We ran r2SCAN meta-GGA on Ti on Si's site in beta-Si3N4 (space group P63/m) (net spin 0 μB at charge 0 and 1 μB at charge -1) and found that its ΔQ in the one-dimensional configuration coordinate diagram (0/-1) is 1.12 amu^½ Å and its maximum displacement of any atom between the q = 0 and q = -1 geometries is 0.11 Å. When a cadmium-on-hafnium substitution (CdHf) in baddeleyite-type hafnium(IV) oxide (net magnetization 0 μB (q = 0), 1 μB (q = -1)) is calculated with HSE06 hybrid DFT (remark: one charge is never the lowest (negative U)), the ΔQ in the one-dimensional configuration coordinate diagram (0/-1) is 4.32 amu^½ Å and the maximum displacement of any atom between the q = 0 and q = -1 geometries is 0.65 Å. We ran HISS on a fluorine-on-nitrogen substitution (FN) in wurtzite gallium mononitride (space group No. 186) (net magnetization 0 μB (q = +2), 1 μB (q = +1)) (remark: one charge is never the lowest (negative U)) and found that its ΔQ in the one-dimensional configuration coordinate diagram (+2/+1) is 3.39 amu^½ Å and its maximum displacement of any atom between the q = +2 and q = +1 geometries is 0.67 Å. When a sulfur-on-silicon substitution (SSi) in 4H-carborundum (space group No. 186) (quasi-cubic Si site, spin moment 0 μB in charge state +2 and 1 μB in charge state +1) is calculated with HSE06 hybrid DFT (remark: the same atoms are lower as another defect), the ΔQ in the one-dimensional configuration coordinate diagram (+2/+1) is 1.99 amu^½ Å and the maximum displacement of any atom between the q = +2 and q = +1 geometries is 0.38 Å. When the hydrogen-magnesium pair (H<sub>i</sub>–Mg<sub>Si</sub>) in alpha-quartz silicon(IV) oxide (total magnetic moment 0 μB for q = +1 and 1 μB for q = 0, metastable configuration at q = +1) is calculated with HSE06 hybrid DFT (remark: it has rearranged away from the named sites), the ΔQ in the one-dimensional configuration coordinate diagram (+1/0) is 10.73 amu^½ Å and the maximum displacement of any atom between the q = +1 and q = 0 geometries is 1.31 Å. When a cadmium-on-silicon substitution (CdSi) in zincblende Si<sub>0.5</sub>Ge<sub>0.5</sub> (alloy with ordered site occupancy, spin-only moment 2 μ_B at charge state 0, 1 μ_B at charge state -1) is calculated with HISS (remark: the spin is unsure), the ΔQ in the one-dimensional configuration coordinate diagram (0/-1) is 1.96 amu^½ Å and the maximum displacement of any atom between the q = 0 and q = -1 geometries is 0.08 Å. When Mn on Si's site in diamond cubic Si (space group Fd-3m) (net spin 4 μB at charge -1 and 5 μB at charge -2) is calculated with HSE06 hybrid DFT, the ΔQ in the one-dimensional configuration coordinate diagram (-1/-2) is 1.52 amu^½ Å and the maximum displacement of any atom between the q = -1 and q = -2 geometries is 0.09 Å. When N on O's site in InGaZnO4 (space group P2/m) (with its cations ordered, on the O site with 2 Ga + 2 Zn neighbours at a mean 1.99 Å, net spin 2 μB at charge +1 and 1 μB at charge 0, in a metastable form at charge 0) is calculated with DD-r2SCAN (remark: one charge is never the lowest (negative U)), the ΔQ in the one-dimensional configuration coordinate diagram (+1/0) is 2.29 amu^½ Å and the maximum displacement of any atom between the q = +1 and q = 0 geometries is 0.13 Å. When interstitial Co in α-Al2O3 (space group R-3c) (net spin 2 μB at charge +1 and 1 μB at charge 0) is calculated with HSE06 hybrid DFT (remark: one charge is never the lowest (negative U)), the ΔQ in the one-dimensional configuration coordinate diagram (+1/0) is 4.64 amu^½ Å and the maximum displacement of any atom between the q = +1 and q = 0 geometries is 0.51 Å.